First-principles data

LuAlSi (Cmcm, orthorhombic) by r2SCAN + Boltzmann transport (remark: this method missed its lab check) -> phonon-limited electrical resistivity along a at 295 K 10.4 μΩ-cm, ρ_b(295 K), phonon-limited 25.6 μΩ-cm, ρ_ph along the c axis at 295 K 13.3 μΩ-cm, direction-averaged phonon-limited resistivity at 295 K 14.2 μΩ-cm